Simulation summary

amorphous SiO2 with 4.1 OH per 100 Å² of surface, (cyclopentadienyl)indium adsorbed, cell footprint 1.45 nm², gas pressure set to 10 Pa by transition-state theory on optB88-vdW//r2SCAN+rVV10 (remark: not checked against measurements; one patch of a glass that a learned potential made; the reference surface relaxed to a lower form; the slab has a lower form) -> log10 θeq of the intact molecule at 250 °C, neglecting reactions -3.0
decomposition of adsorbed CH3 to adsorbed CH2 and adsorbed H on silicon-terminated TiSi(210) (indexed with b < c < a) by r2SCAN+rVV10//rev-vdW-DF2 (remark: not checked against measurements) -> ΔE_rxn (species adsorbed separately) 0.00 eV
aqueous Si(OSiH3)F2-OSiH3 + H2SO4 reaction (Si–O cleavage, SiO2 cluster model), microsolvated by 3 additional H2O, c(preassociated etchant) = 1 mol/L, associative path by ωB97M-V/C-PCM//B3LYP-D4 (remark: this method missed its lab check) -> Gibbs energy of activation at 25 °C taken as the largest increase from the reactants or any preceding minimum 72.9 kJ mol⁻¹, log10 of the Eyring rate constant per bond (s⁻¹) at 25 °C and 1 M preassociated etchant 0.0
Sn-doped InP (F-43m, 7.3×10²⁰ cm⁻³, 3.7% of In sites substituted), periodic dopant array, charge state q = 0, cell fixed to the undoped r2SCAN+rVV10 lattice, no SOC by TASK on r2SCAN geometries (remark: not checked against measurements; its carriers are neither clearly free nor bound) -> doping-induced valence band edge shift (aligned at the host cores) -0.032 eV, unfolded weight at the valence band edge Ev 100 %, Sn character at the top of the valence band 0.5 %
cubic boron nitride, As at an interstitial site (As_i), at the chemical-potential limit giving the lowest formation energy, Δμ(As) = 0 eV (elemental reference) by r2SCAN with HSE06 band edges (remark: a lower state may be missing; an unsure finite-size correction; not checked against measurements) -> energy of formation for net charge +5 with the electron chemical potential at the VBM 12.53 eV, energy of formation for net charge +4 with the electron chemical potential at the VBM 11.69 eV, energy of formation for net charge +2 with the electron chemical potential at the VBM 13.41 eV
Al3Ti ALD (thermal, substrate: Al-terminated Al3Ti(110), pulse 1: Ti(CH3)Cl3, pulse 2: Al(N(CH3)2)3, pulse 3: H2), doses: 10 Pa for 2 s then 100 Pa for 10 s then 100 Pa for 10 s, with 5 s purges by a mean-field microkinetic model on RPBE//rev-vdW-DF2 (worse than guessing on published processes) (remark: this model missed its lab check; the model has no sink for the precursor's carbon, so any that stays limits growth; saturation is unsure, as dense layers rebuild the surface; the cycles deposit an excess of the co-reactant's metal) -> net Al GPC at 400 °C 1.7 atoms/nm², net Ti GPC at 400 °C 0.0098 atoms/nm²
electron-induced cleavage of a free IrCl(PF3) molecule into neutral IrCl, the PF3⁺ fragment ion and 2 outgoing electrons by CCSD(T)//ωB97X-D3(BJ) (remark: not checked against measurements) -> thermochemical threshold Eth(0 K) 13.77 eV
an isolated pair of neutral He and Rh atoms, lowest electronic state found, positive if the Rh end is positive by scalar-relativistic r2SCAN -> net electric dipole at a pair distance of 0.07 Å 0.60 D, net electric dipole at a pair distance of 0.1 Å 0.67 D, net electric dipole at a pair distance of 0.125 Å 0.71 D, net electric dipole at a pair distance of 0.15 Å 0.73 D, net electric dipole at a pair distance of 0.2 Å 0.74 D, net electric dipole at a pair distance of 0.25 Å 0.82 D
antipolar Pbca polymorph of HfO2 co-substituted with lanthanum (6.25% of metal sites) and yttrium (6.25% of metal sites) and compensated by oxygen vacancies (3.12% of oxygen sites), fully relaxed Hf28La2Y2O62 supercell, one special quasi-random structure by DFT-PBEsol (remark: not checked against measurements) -> E − E_Pca2_1 -2.9 meV per formula unit
Mg_Sn in free-standing monolayer 1T-SnS2 by DFT-HSE06 (remark: the defect holds the carrier little better than the perfect sheet does; the same atoms are lower as another defect; a charge is only barely stable; such values missed their lab check) -> (2+/1+) charge transition level above the VBM 0.15 eV, (2+/1+) charge transition level below the CBM 2.37 eV, CTL (+2/+1) w.r.t. vacuum -7.29 eV
cleavage of hydrogen from surface-bound SiH3F, with SiH2F and H both staying adsorbed, on NbSi2(10-12) terminated by silicon by harmonic transition-state theory on RPBE//rev-vdW-DF2 -> lg(k_fwd/s⁻¹) at 200 °C 13.0, lg(k_fwd/s⁻¹) at 300 °C 13.1, lg(k_fwd/s⁻¹) at 400 °C 13.1, lg(k_rev/s⁻¹) at 300 °C, site-normalised, unit coverages 9.7, base-10 logarithm of the reactive sticking coefficient at 300 °C -1.0
isolated neutral Zn–Lu atom pair, lowest potential curve found, separated-atom asymptote set to zero by scalar-relativistic LDA (remark: not checked against measurements) -> interaction potential at an internuclear distance of 0.35 Å 7551.9 eV, interaction potential at an internuclear distance of 0.4 Å 5072.3 eV, interaction potential at an internuclear distance of 0.45 Å 3530.8 eV, interaction potential at an internuclear distance of 0.5 Å 2527.0 eV, interaction potential at an internuclear distance of 0.6 Å 1353.4 eV, interaction potential at an internuclear distance of 0.7 Å 735.9 eV
elementary step CH3CH* + * → CH3C* + H* on Ni(111) by RPBE//rev-vdW-DF2 -> activation barrier relative to the adsorbed reactant 0.18 eV
the gas-phase dissociative electron attachment e⁻ + Rh(N2) → Rh⁻ + N2 by B2GP-PLYP-D3(BJ)//ωB97X-D3(BJ) (remark: not checked against measurements; an atom's spin-orbit lowering may be too small) -> thermochemical threshold Eth(0 K) 0.02 eV
low-k organosilicate glass (SiCOH) with a 2:3 CH3:Si ratio (Si27C18O45H54 supercell), one Kr atom by transition-state theory on r2SCAN+rVV10 (remark: not checked against measurements; the glass is a bond-switching model; uncertain by an order of magnitude or more; a real film may be far more permeable; in some cells one of the path's saddles is unconfirmed, so the barrier may be too low) -> common logarithm of the infinite-dilution permeability in mol m⁻¹ s⁻¹ Pa⁻¹ at T = 25 °C (median of 5 supercells) -18.5, common logarithm of the infinite-dilution permeability in mol m⁻¹ s⁻¹ Pa⁻¹ at T = 200 °C (median of 5 supercells) -16.8, common logarithm of the infinite-dilution permeability in mol m⁻¹ s⁻¹ Pa⁻¹ at T = 400 °C (median of 5 supercells) -15.9
an isolated pair of neutral Ba and Hf atoms, lowest electronic state found, relative to the separate atoms by scalar-relativistic CCSD(T) (remark: not checked against measurements) -> interaction potential at an internuclear distance of 0.4 Å 8525.6 eV, interaction potential at an internuclear distance of 0.7 Å 1314.3 eV, interaction potential at an internuclear distance of 0.8 Å 780.9 eV, interaction potential at an internuclear distance of 0.9 Å 486.1 eV, interaction potential at an internuclear distance of 1 Å 312.6 eV
gaseous Ta(NtBu)(NH2)2, name: diamido(tert-butylimido)tantalum by r2SCAN-D4//ωB97X-D3(BJ) (remark: not checked against measurements) -> vertical IE 6.84 eV, adiabatic ionization energy 6.24 eV, EA (vertical) 0.34 eV, adiabatic electron affinity Eea 0.41 eV, vertical detachment energy of the anion 0.40 eV
wurtzite Al0.75Sc0.25N:Si with 12.5% cation-site substitution and 4.17% of cation sites vacant for charge compensation, zero stress, single Al28Sc12Si6N48 SQS, lowest-energy unconstrained switching path found, 48 f.u. reversed by r2SCAN+rVV10 -> saddle-point volume per cation site 22.39 Å³, c/a (TS) 1.533, calculated electronic band gap (at the transition state) 2.9 eV
GaN (P63mc) with Si on 2.78% of the N sites (1.2×10²¹ cm⁻³), periodic array of neutral dopants, at the undoped r2SCAN lattice, no spin-orbit coupling by TASK on r2SCAN geometries (remark: not checked against measurements; the valence band edge is ill-defined) -> calculated mean energy of the lowest minority-spin impurity band in the gap (above the valence band edge) 0.85 eV, calculated bottom of the lowest minority-spin impurity band in the gap (above the valence band edge) 0.65 eV, calculated top of the lowest minority-spin impurity band in the gap (above the valence band edge) 1.49 eV, occupation of the lowest in-gap minority-spin impurity band 94 %, share on Si of the lowest minority-spin impurity band in the gap 22 %, site-projected weight on the neighbors of Si (lowest in-gap impurity band, minority spin) 29 %
gas-phase dissociative attachment (e + SnCl3(OAc) → OAc + SnCl3⁻) by r2SCAN-D4//ωB97X-D3(BJ) (remark: not checked against measurements) -> thermochemical threshold Eth(0 K) -0.73 eV
4H-silicon carbide, O–O defect pair (O_i–O_i), 4H polytype, charge -1, spin 1/2, about C1 symmetry, nucleus: O with 1 C at 1.42 Å and 2 Si at 1.63 to 2.10 Å, part of the defect, 3.0 Å from the atom with the most spin by DD-PBE0 on HSE06 geometries (remark: this charge is never the stable one) -> isotropic hyperfine parameter a for ¹⁷O 1.42 MHz, A_dip(¹⁷O) (A∥ = A_iso + 2A_dip) -0.43 MHz, electric quadrupole interaction constant eQV_zz/h of O-17 -7.72 MHz, local spin population from Voronoi analysis 0.000 electrons
reaction CrO2Cl(NH2)(g) + e⁻ → CrOCl(NH2)⁻(g) + O(g) by CCSD(T)//ωB97X-D3(BJ) (remark: not checked against measurements; a large triples correction) -> thermochemical threshold Eth(0 K) 3.02 eV
pristine molybdenum (110) substrate, C atom (in C5H5Ru; bonded to H, 2 C and Ru; one of 5 alike) of the adsorbed product of the step RuCp2 → Ru(C5H5)* + C5H5*, surface coverage 0.89 nm⁻² by RPBE ΔSCF on r2SCAN+rVV10 geometries (remark: its lab check passed, but had no case like this; the product may have lower forms) -> EB(C 1s) (EF = 0, calibrated to one experimental line) 284.44 eV
AlH2F adsorbed on the W(110) surface by rev-vdW-DF2 (remark: some starts fell apart, so it may be short-lived) -> shortest interfacial Al–W bond, adsorbate Al to surface W 2.65 Å, shortest interfacial H–W bond, adsorbate H to surface W 1.82 Å, r(Al–F) within the adsorbate 1.66 Å, r(Al–H) within the adsorbate 1.83 Å